{"compound": "thermal ALD cycle [RuCl2(CO)3]2/purge/CH3CH2I/purge/H2/purge for Ru growth on Ru(0001)", "system": "doses: 10 Pa for 2 s then 100 Pa for 10 s then 100 Pa for 10 s, with 5 s purges", "method": "a mean-field microkinetic model on r2SCAN+rVV10//rev-vdW-DF2 (worse than guessing on published processes)", "remark": "this model missed its lab check; the model has no sink for the precursor's carbon, so any that stays limits growth; no growth of Ru; that may be false, as this functional puts deposition too far uphill", "net growth per cycle (GPC) of Ru at 100 °C [atoms/nm²]": 0.00}